We ran HSE06 on the neutral Hf vacancy (site 2 of 3) in Hf5In3 in Cmmm (in the indium-rich limit, using a cell of 32 atoms) (remark: doubtful: it includes the strain energy of another functional's geometry) and found that its defect formation energy is 1.7 eV.
When a neutral Co-on-Ru antisite (site 3 of 4) in Ru6CoCuAl8 in P4/mmm (32-atom cell, from the pure elements) is calculated with PBEsol, the defect formation energy is 0.1 eV.
We ran r2SCAN on a neutral S-on-P antisite in a sheet of CaPS3 (40-atom cell, from the pure elements) and found that its defect formation energy is 3.2 eV.
We ran MACE-MPA-0 (machine-learned potential) on the neutral Zr vacancy in HfZr3P4 in Pm-3m (32 atoms per supercell, pure elements as reference) and found that its defect formation energy is 2.4 eV.
When neutral antisite Ga on the Ca sublattice in Ca2Rh3NiGa4 in P-4m2 (30 atoms per supercell, pure elements as reference) is calculated with HSE06 (remark: doubtful: it includes the strain energy of another functional's geometry), the defect formation energy is 1.8 eV.
We ran r2SCAN on neutral antisite Se on the Pt sublattice in TiPtS2Se2 in Pm (24 atoms per supercell, pure elements as reference) (remark: doubtful: it includes the strain energy of another functional's geometry) and found that its defect formation energy is 2.3 eV.
When the neutral Ru vacancy in CeRu4P12 in Im-3 (34 atoms per supercell, pure elements as reference) is calculated with PET-OMat-S+D3(BJ) (machine-learned potential), the defect formation energy is 5.1 eV.
We ran r2SCAN+rVV10 on neutral antisite Si on the W sublattice (15-fold site) in W9NiSi6 in C2 (32 atoms per supercell, pure elements as reference) (remark: doubtful: it includes the strain energy of another functional's geometry) and found that its defect formation energy is 1.4 eV.
We ran PET-OMat-S (machine-learned potential) on the neutral I vacancy (site 1 of 3) in Rb2CoI4 in P21/m (28 atoms per supercell, pure elements as reference) and found that its defect formation energy is 1.5 eV.
We ran PBEsol on a neutral C interstitial defect in HfPt2Ag in P4/mmm (32 atoms per supercell, pure elements as reference) and found that its defect formation energy is 2.3 eV.
When the neutral Pb vacancy (site 2 of 2) in MgPb3Sn2Te6 in P-1 (36 atoms per supercell, pure elements as reference) is calculated with optB86b-vdW (remark: doubtful: it includes the strain energy of another functional's geometry), the defect formation energy is 1.6 eV.
When a neutral Li interstitial defect in V2WMoS8 in P-6m2 (36 atoms per supercell, pure elements as reference) is calculated with r2SCAN+D3(BJ), the defect formation energy is -2.0 eV.
When a neutral O interstitial defect in Ta11Ru in C2/m (in the tantalum-rich limit, using a cell of 24 atoms) is calculated with HSE06 (remark: doubtful: it includes the strain energy of another functional's geometry), the defect formation energy is -3.9 eV.
We ran HSE06 on neutral antisite Al on the Cr sublattice in Nb2Cr3Al in R-3m (24 atoms per supercell, pure elements as reference) (remark: doubtful: it includes the strain energy of another functional's geometry) and found that its defect formation energy is -1.0 eV.
We ran PBEsol on the neutral S vacancy (site 5 of 5) in CdZn5S5Te in P3m1 (36 atoms per supercell, pure elements as reference) and found that its defect formation energy is 3.7 eV.
When a neutral Se-on-Zn antisite (site 2 of 3) in CdZn5S5Se in R3 (24-atom cell, from the pure elements) is calculated with HSE06 (remark: doubtful: it includes the strain energy of another functional's geometry), the defect formation energy is 4.0 eV.